Calculated properties

Task: estimate the DFT-LDA result for Ti2Ta3Mo4 [#139].
Answer: bulk modulus 221 GPa

Task: estimate the r2SCAN+rVV10 result for Ni2Te4I [#12] (remark: the magnetic order is undecided).
Answer: net moment 0.11 μB/atom

Q: What does r²SCAN give for a LaAu3(11-20) slab [#194]?
A: The surface energy is 0.75 J/m2.

Q: What does r²SCAN give for Mg3TiNi2 [#227]?
A: The bulk modulus is 86 GPa.